Simulation summary

crystal; space group; case; theory; remark; result
tetragonal Ir2CuO6; P4_2/mnm; sulfur-for-oxygen substitution (SO) (site 1 of 2), 1-in-24 replacement; HSE06; doubtful: the cells may differ in a second way, such as a distortion that only some of them made, so their differences needn't come from the stated change; N(E) within ~0.4 eV of EF 0.293 states/eV per atom
rhombohedral CoTl2GeO6; R3; tin-for-thallium substitution (SnTl) (site 2 of 2), 1-in-8 replacement; r²SCAN; -; "a-axis length 5.394 Å; c-axis lattice parameter 13.59 Å; ⟨d⟩ from the doped site to its 3 NNs 2.061 Å; change in average atomic volume 0.381 %"
monoclinic yttrium disulfide (YS2); P2_1/c; (0 0 1) surface, 15.4 Å slab; LDA; doubtful: it includes the strain energy of another functional's geometry; specific surface energy 1.11 J/m²
tetragonal MnRh5Se8; I-4m2; phosphorus-for-selenium substitution (PSe) (next to 4 Rh), 1-in-16 replacement; PBEsol+DMFT; -; "largest long-lived d-shell local moment in the paramagnetic state 4.022 μB; largest instantaneous d-shell moment m_inst 4.122 μB"
CsRbNa2S2; P4mm; Pb substituting for Na, 1 in 8; HSE06; -; substitution energy 2.93 eV
monoclinic ZrSSe; P2/m; 2D sheet, 4-layer slab; r2SCAN+D3(BJ); -; electron affinity χ 5.40 eV
monoclinic MgSnZn2O4(0 1 0); Cm; 5.0 Å slab; HSE12; -; ionization energy 5.33 eV
ZnPS3; -; 2D sheet; GGA-PBEsol; -; ionization energy 6.36 eV